Computed values

PBE0-D3(BJ)/SMD//B3LYP-D4 with 12 explicit outer waters gives the aqueous half-reaction [MoOF4(H2O)]⁻ + e⁻ ⇌ [MoF4(OH)2]²⁻ (remark: the method's mean absolute error on like measurements is 0.19 V) an E⁰ vs. standard hydrogen electrode of -0.63 V.
r2SCAN+rVV10 predicts that K/1H-MoTe2 free-standing monolayer with one Te2 double vacancy, both Te atoms of a column removed (one K atom) (remark: this method missed its lab check) has a −ΔE_ads at the most stable site, relative to the free atom of 2.49 eV, a most favourable site energy per K atom relative to bulk K of -1.57 eV and a relative energy of the deepest site (zero: adatom on pristine sheet) of -0.98 eV.
r2SCAN on HSE06 geometries gives the Ta_i defect in monoclinic HfO2 in P21/c (charge +2, spin 1/2, about C1 symmetry, nucleus: O with 1 Ta at 2.10 Å and 3 Hf at 2.13 to 2.21 Å, 2.1 Å from the atom with the most spin) (remark: in a test radical the isotropic part was over 25% off the all-electron value) a ¹⁷O hyperfine coupling (Axx + Ayy + Azz)/3 of -4.73 MHz and an axial component of the ¹⁷O hyperfine tensor, (A∥ − A_iso)/2 of -5.38 MHz.
HSE06//r2SCAN+rVV10 gives the reaction H(g) → H(surface) on initially unpassivated silicon (111), 2×2 adatom model with rest atoms, after adsorbing 11.7 hydrogen atoms per nm² (1.53 nm² surface cell) (remark: r2SCAN+rVV10 missed its lab check on metals; a rebuilt layer, which a real surface needn't reach) an average ΔE of reaction over the coverage range from zero to the present coverage of -3.01 eV.